{"formula": "the aqueous cleavage of the Zr-O bond of Zr(OH)3-OZr(OH)3 (a cluster model of ZrO2) by H3PO4", "case": "3 further explicit waters, etchant at 1 mol/L, a path on which the metal first binds the new group", "xc": "PBE0-D3(BJ)/SMD//B3LYP-D4", "remark": "this method missed its lab check; the metal has fewer neighbors than in many solids, so may react far more easily than its film; the metal may hold too few waters; ωB97M-V's barriers on metals are below measured ones; forms with a further bridge, which can be much lower, were left out", "Gibbs energy barrier at 25 °C (largest rise from the reactants or any minimum reached first) [kJ/mol]": 56.8, "log10 of the Eyring rate per bond in s⁻¹ (25 °C, 1 mol/L of etchant)": 2.8}
{"formula": "the aqueous cleavage of the Si-O bond of Si(OSi(OH)3)2F-OSi(OH)3 (a cluster model of SiO2) by F⁻", "case": "3 further explicit waters, etchant at 1 mol/L, associative path", "xc": "ωB97M-V/SMD//B3LYP-D4", "remark": "this method missed its lab check", "Gibbs energy barrier at 25 °C (largest rise from the reactants or any minimum reached first) [kJ/mol]": 68.1, "log10 of the Eyring rate per bond in s⁻¹ (25 °C, 1 mol/L of etchant)": 0.9, "log10 of the second-order Eyring rate constant per bond in L mol⁻¹ s⁻¹ (25 °C, dilute limit)": 3.4}
{"formula": "acidic hydrolysis of [B(OH)2F-F]⁻ at the B-F bond by H3O⁺(aq)", "case": "1 M etchant, +3 explicit H2O, dissociative route", "xc": "ωB97M-V/SMD//B3LYP-D4", "remark": "this method missed its lab check", "Gibbs energy barrier at 25 °C (largest rise from the reactants or any minimum reached first) [kJ/mol]": 47.3, "log10 of the Eyring rate per bond in s⁻¹ (25 °C, 1 mol/L of etchant)": 4.5, "log10 of the second-order Eyring rate constant per bond in L mol⁻¹ s⁻¹ (25 °C, dilute limit)": 4.7}
{"formula": "splitting of Si(CH3)2(OH)–OSi(OH)3 (a cluster mimicking low-k organosilica) at the Si–O bond by HF2⁻ under aqueous conditions", "case": "with 3 extra water molecules treated explicitly, 1 mol L⁻¹ etchant, direct pathway involving no adduct", "xc": "ωB97M-V/SMD//B3LYP-D4", "remark": "this method missed its lab check; a lower path may exist", "Gibbs energy barrier at 25 °C (largest rise from the reactants or any minimum reached first) [kJ/mol]": 79.0, "log10 of the Eyring rate per bond in s⁻¹ (25 °C, 1 mol/L of etchant)": -1.1, "log10 of the second-order Eyring rate constant per bond in L mol⁻¹ s⁻¹ (25 °C, dilute limit)": -1.1}